Simulation summary

| Crystal | Symmetry | System | Functional | Remark | Result |
|---|---|---|---|---|---|
| rhombohedral ScSbSe₃ | R3m | - | DFT-HSE06 | - | HSE06 conduction-band complexity factor 1.4; HSE06 electron effective mass along the lightest direction 0.46 m_e; HSE06 conduction-band effective mass in the heavy-mass direction 0.90 m_e; smallest HSE06-calculated vertical energy difference between the electron band and the next band near the CB edge 0.50 eV; assured N_v*K* for electrons (HSE06) 1.4; assured electron DOS mass m_de calculated with the HSE06 hybrid functional 0.68 m_e |
| rhombohedral Bi₅Sb₃S₁₂ | R3 | - | r2SCAN+rVV10 | - | B_0 15 GPa |
| tetragonal CdFe₂F₆ | P4₂/mnm | - | r2SCAN+U | - | maximum local moment m_max 3.46 μ_B; saturation magnetic polarisation J_s 0.00 T; energetic preference for ferromagnetism over the lowest-lying alternative ordering -13 meV per magnetic atom |
| hexagonal RbAg₂ | P6/mmm | - | r2SCAN+rVV10 | - | atomic volume 31.2 Å3/atom |
| rhombohedral NiMnC₂O₆ | R3̄ | temperature: 300 | Boltzmann equation in PET-OMat, on a structure that the potential relaxed and DFT didn't | - | direction-averaged lattice thermal conductivity at 300 K from the phonon BTE with a machine-learning interatomic potential 7.14 W/mK; κ_L along the highest-κ_L direction (BTE, MLIP, 300 K) 7.19 W/mK; κ_L along the lowest-κ direction at 300 K (MLIP, BTE) 7.02 W/mK; ratio of κ_L along the most conductive direction to that along the least conductive at 300 K (Boltzmann transport, ML interatomic potential) 1.02; isotopically pure mean κ_L at 300 K (MLIP, BTE) 7.20 W/mK; mean ratio of phonon linewidth to phonon frequency at 300 K from the Boltzmann equation with MLIP force constants 1.49 % |
| rhombohedral TlLaSe₂ | R3̄m | carriers: holes | PBEsol, with the gap widened to HSE06's | - | optical dielectric constant ε_∞ with the gap opened to match HSE06 7.2; total (electronic + ionic) dielectric constant with the gap shifted to that of HSE06 22.4 |
| orthorhombic ZnAlRhO₄ | Imma | temperature: 300, mass of: Al, mass: 58.9 | Boltzmann equation in the hybrid HSE06, with Al's mass set to 58.9 | - | relative coherence contribution to the lattice thermal conductivity at 300 K (BTE, HSE06, mass of one element modified) 0.74 %; relative contribution of four-phonon processes to the scattering of heat-carrying modes at 300 K, from the HSE06 Boltzmann transport equation with the atomic mass of one element modified 3.4 %; phonon mean free path at 50% cumulative lattice thermal conductivity at 300 K (BTE, HSE06, one element's mass changed) 212.0 nm; lattice thermal conductivity along the a axis at 300 K from the Boltzmann transport equation using HSE06, with the mass of one element altered 36.13 W/mK; HSE06 phonon thermal conductivity in the b direction at 300 K from Boltzmann transport theory with one element's mass artificially altered 43.33 W/mK; κ_ph parallel to c at 300 K from the Peierls–Boltzmann equation at the HSE06 level, with one element assigned a different mass 41.41 W/mK |
| trigonal GeTc₂O₆ | P3̄1m | - | DFT-HSE06 | - | theoretical band gap E_g 2.93 eV |
| tetragonal Rb₂WMoSb₂O₁₂ | P4₁ | temperature: 300 | Boltzmann equation in PET-MAD, on a structure that the potential relaxed and DFT didn't | - | direction-averaged lattice thermal conductivity at 300 K from the phonon BTE with a machine-learning interatomic potential 1.26 W/mK; κ_L along the highest-κ_L direction (BTE, MLIP, 300 K) 1.38 W/mK; κ_L along the lowest-κ direction at 300 K (MLIP, BTE) 1.20 W/mK; ratio of κ_L along the most conductive direction to that along the least conductive at 300 K (Boltzmann transport, ML interatomic potential) 1.15; isotopically pure mean κ_L at 300 K (MLIP, BTE) 1.26 W/mK; mean ratio of phonon linewidth to phonon frequency at 300 K from the Boltzmann equation with MLIP force constants 3.10 % |
| YScTe2 | P-3m1 | - | DFT-r2SCAN | - | formation energy from the elements -1.44 eV atom⁻¹ |
| tetragonal Ag₂HgGeSe₄ | I4̄ | temperature: 300 | Boltzmann equation in PET-MAD, on a structure that the potential relaxed and DFT didn't | - | mean ratio of phonon linewidth to phonon frequency at 300 K from the Boltzmann equation with MLIP force constants 14.40 % |
| trigonal BPH₂ | P3m1 | (101̄2) surface plane | r2SCAN+rVV10 | may be polar | γ_surf 0.87 J/m2 |
| pyrochlore lutetium dititanate | - | - | DFT-PBEsol | - | atomic volume 11.2 Å3/atom |
| MgPo | P63/mmc | temperature: 300 | Boltzmann equation in r2SCAN+rVV10 | - | Tr(κ_L)/3 at 300 K from DFT (r2SCAN) and the Boltzmann transport equation 1.59 W/mK; minimum principal component of κ_ph(300 K) from the BTE at the r²SCAN level 1.49 W/mK; r2SCAN Boltzmann-transport lattice thermal conductivity anisotropy (highest/lowest direction) at 300 K 1.20; r2SCAN BTE mode-averaged phonon linewidth normalized by frequency at 300 K 7.74 %; fractional contribution of intermode tunnelling to κ_ph at T = 300 K from the phonon Boltzmann equation in r2SCAN 10.98 % |
| hexagonal Mo₂Zn₃Ga | P6₃/mmc | (112̄1) surface plane | DFT-r2SCAN | - | γ_surf 1.82 J/m2 |
| rhombohedral ScHfIrPtSb₂ | R3m | - | Meep, on r2SCAN+rVV10 with the gap of HSE06 | - | wire grid polarizer contrast ratio at 248 nm 41.1 dB; transmittance of the wire-grid polariser at a wavelength of 248 nm 40 % |